Calculated properties

Ba3Bi2O7 (I4/mmm) by r²SCAN => average volume per atom 17.7 Å³/atom
monoclinic Ru4B (Cm) by r²SCAN => average volume per atom 12.2 Å³/atom
TiCrB4 (P6/mmm), no spin by r²SCAN => average volume per atom 7.9 Å³/atom
Y2Mg3P4 (P3m1) by r2SCAN+rVV10 => average volume per atom 20.8 Å³/atom
Au4S (P-1) by r2SCAN+rVV10 => average volume per atom 20.4 Å³/atom
triclinic Sb5B24O2N22Br6F (P1) by r2SCAN+rVV10 => average volume per atom 14.4 Å³/atom
monoclinic Ti5MgO10 (P21) by r2SCAN+U => average volume per atom 11.6 Å³/atom
orthorhombic Al5Sr3P (Pmmn) by r²SCAN => average volume per atom 25.5 Å³/atom
rhombohedral MgSe2 (R-3m) by r2SCAN+rVV10 => average volume per atom 24.5 Å³/atom
monoclinic Bi2Ni4S (P21) by r2SCAN+rVV10 => average volume per atom 16.2 Å³/atom
orthorhombic barium zirconium selenide (Pnma) by r²SCAN => average volume per atom 28.5 Å³/atom
rhombohedral calcium metaplumbate (R3c) by r²SCAN => average volume per atom 14.2 Å³/atom
monoclinic VRuAlO5 (P2/c) by r2SCAN+U => average volume per atom 10.0 Å³/atom
triclinic TcClF3 (P-1) by r2SCAN+rVV10 => average volume per atom 17.5 Å³/atom
monoclinic CrInZn2S5 (Pc) by r2SCAN+rVV10 => average volume per atom 20.7 Å³/atom
orthorhombic CaGe2Bi2 (Pbcm) by r²SCAN => average volume per atom 28.0 Å³/atom